Computed values

At the HSE06 ΔSCF level, a Si atom (bonded to 2 O at 1.66 to 1.73 Å and 1 C at 1.99 Å; 2.7 Å from the defect's centre; 1.4 Å into the amorphous SiO2 from the interface) at interstitial C (charge -1; spin moment 1 μB; 0.9 Å into the 4H-SiC from the interface) in a stack of SiO2 film on (1-100)-oriented 4H-SiC (remark: atoms' shifts narrowly missed their lab check; one small model of the interface; the mean of any spin-split line; includes a wider rearrangement of the stack; atoms move off their sites; the frozen core made Si's shifts 12% too large in test molecules) shows a core-level Si 2p binding-energy shift (relative to the same atom without the defect) of -2.03 eV. According to r2SCAN+rVV10, a Mo-on-Ge substitution in triclinic ordered GeSe0.75S0.25 (#2) (an ordered alloy, on the 2i site with 1 S + 2 Se neighbours at a mean 2.53 Å) (remark: the spin is unsure) has a local moment on the Mo atom (charge -1, in its PAW sphere) of 0.99 μB. At the BEEF-vdW on rev-vdW-DF2 geometries level, an ordered monolayer of the alkene C14H28 (Si-H* + R-CH=CH2 → Si-CH2CH2R*, R = dodecyl) on Si(110):H (1 H per topmost Si) (3.19 molecules per nm², 2 per cell) (remark: not checked against measurements) shows a reaction energy per molecule (from the uncoated surface and the gas, negative if favourable) of -1.86 eV. According to r2SCAN ΔSCF on r2SCAN+rVV10 geometries, a Si atom (in ClH2Si; bonded to 2 H and Cl, and to O of the surface) of the adsorbed product of the step O-H* + SiH2Cl2 → O-SiH2Cl* + HCl on Ge(100)-(2×1), with one OH and one H on each dimer, and every OH on the same side of the row (coverage 0.78 per nm²) (remark: its lab check passed, but had no case like this; the product may have lower forms) has a core-level Si 2p3/2 binding energy (from the vacuum level of the adsorbate-free surface, calibrated to one measured line) of 106.67 eV.